First-principles data

DFT (r2SCAN) predicts that near-interface Al_Ga with added H in a-SiO$_{2}$/a-InGaZnO$_{4}$ (model 2) (6.4 Å into the amorphous InGaZnO4 from interface 1) (remark: one site in one model; not checked against measurements) has a passivation reaction energy (negative if exothermic) exchanging atoms with H2 molecules (Fermi level at mid-gap of amorphous InGaZnO4) of -1.87 eV.